{"formula": "amorphous SiO2 surface with 1.4 free OH/nm²", "case": "etch step (*O)3Si(OH) + HF(g) → (*O)2SiF(OH) + *OH (HF breaking the Si-O back bond), four-coordinate Si site, Si-O = 1.62/1.63/1.65/1.66 Å in the initial state, 1.66 Å bond dissociates, 1.45 nm² periodic cell", "xc": "transition-state theory on HSE06-D3(BJ)//r²SCAN+rVV10 with a CCSD(T) cluster correction", "remark": "r2SCAN+rVV10 missed its lab check on barriers; one patch of a glass that a learned potential made; one site of one small amorphous model; the surface is metastable, as it has a lower form", "log₁₀[r(1 Torr, 25 °C)/s⁻¹] for reaction from the gas phase (r per free site)": -6.9, "log₁₀[r(1 Torr, 250 °C)/s⁻¹] for reaction from the gas phase (r per free site)": -3.0, "log₁₀[r(1 Torr, 600 °C)/s⁻¹] for reaction from the gas phase (r per free site)": -0.8, "decadic logarithm of the barrier-crossing rate constant in s⁻¹ from the adsorbed state at 25 °C": -2.4, "decadic logarithm of the barrier-crossing rate constant in s⁻¹ from the adsorbed state at 250 °C": 3.7, "decadic logarithm of the barrier-crossing rate constant in s⁻¹ from the adsorbed state at 600 °C": 6.9}
{"formula": "dimerized Si(100)-(2×1), θ(H) = 1 ML, one H on every dimer atom", "case": "reaction Si-H* + SiHCl3 → Si-SiHCl2* + HCl (ligand exchange on a hydrogen-ended surface), 1.18 nm² slab cell", "xc": "transition-state theory on HSE06-D3(BJ)//r²SCAN+rVV10", "remark": "not checked against measurements", "log10 of the gas-surface reaction rate in s⁻¹ per free site at a reactant gas pressure of 1 Torr and 100 °C": -18.1, "log10 of the gas-surface reaction rate in s⁻¹ per free site at a reactant gas pressure of 1 Torr and 200 °C": -13.9, "log10 of the gas-surface reaction rate in s⁻¹ per free site at a reactant gas pressure of 1 Torr and 300 °C": -11.1, "log10 of the gas-surface reaction rate in s⁻¹ per free site at a reactant gas pressure of 1 Torr and 400 °C": -9.2, "log k (base 10, s⁻¹) referenced to the adsorbed state, T = 100 °C": -12.0, "log k (base 10, s⁻¹) referenced to the adsorbed state, T = 200 °C": -6.8}
{"formula": "Si0.5Ge0.5(100)-(2×1), with one H on each dimer atom", "case": "etch step (*Si)GeF3 + HF(g) → *SiH + GeF4(g) (HF breaking the last Ge-Si back bond; once the site has reacted with 2 HF), at a site where one Ge atom starts bonded to F at 1.72, F at 1.74, F at 1.74, Si at 2.39 Å, 1.22 nm² cell", "xc": "transition-state theory on HSE06-D3(BJ)//r²SCAN+rVV10", "remark": "r2SCAN+rVV10 missed its lab check on barriers; a lower path may exist; one random arrangement of the alloy", "log10 of the rate of passing over the activation barrier in s⁻¹ per available site, gas reactant at 1 Torr, 25 °C": -27.5, "log10 of the rate of passing over the activation barrier in s⁻¹ per available site, gas reactant at 1 Torr, 250 °C": -14.6, "log10 of the rate of passing over the activation barrier in s⁻¹ per available site, gas reactant at 1 Torr, 600 °C": -7.6, "common logarithm of the elementary-step rate constant in s⁻¹ at 25 °C, referenced to the adsorbed state": -22.9, "common logarithm of the elementary-step rate constant in s⁻¹ at 250 °C, referenced to the adsorbed state": -7.9, "common logarithm of the elementary-step rate constant in s⁻¹ at 600 °C, referenced to the adsorbed state": 0.1}